First-principles data

Ti6V6Mn2Cu (space group Fmmm)
functional: BEEF-vdW
remark: doubtful: it includes the strain energy of another functional's geometry
heat of formation: -0.07 eV atom⁻¹

SiBiTe3 (space group P-31m)
functional: TASK
electron effective mass m*: 0.32 mₑ

Cu2SnCl6 (space group R-3), ultrathin sheet, 1-layer slab
functional: r2SCAN+rVV10
directionally averaged hole effective mass (harmonic mean): 2.291 mₑ

Co2Ni3Cu2 (space group I4mm), (100) surface, 6.1 Å film
functional: SOGGA
remark: doubtful: it includes the strain energy of another functional's geometry
E_surf: 2.69 J/m^2

BaPdSi3 (space group I4mm)
functional: r2SCAN
density of states within about 0.4 eV of the Fermi energy: 0.323 states/eV per atom

CaLaPt4Sn2 (space group P-6m2)
functional: r2SCAN+SOC
density of states within about 0.4 eV of the Fermi energy: 0.483 states/eV per atom

RbK2Br3 (space group P1)
functional: PET-OMAD-S+D3(BJ) (machine-learned potential)
bulk modulus B0: 17 GPa

YNi2In (space group P63/mmc)
functional: rMS-RPBEl
theoretical E_gap: 0.00 eV

BaCaMgAu2 (space group I-4m2), Ag substitutional on Mg (Ag_{Mg}), substitution level 1/5
functional: r2SCAN
ΔE_sub: -0.07 eV

La4BiAs2Se (space group P2/m), neutral As monovacancy (V_{As}) (site 1 of 2), 32-atom simulation cell
functional: r2SCAN
average nearest-neighbor outward relaxation at the defect site: 0.107 Å
largest atomic shift in the host crystal: 0.117 Å

U2N2Te (space group I4/mmm)
functional: PBEsol
theoretical E_gap: 0.00 eV

InSn3 (space group I4/mmm)
functional: r2SCAN
cell parameter a: 4.981 Å
length of lattice vector c: 8.709 Å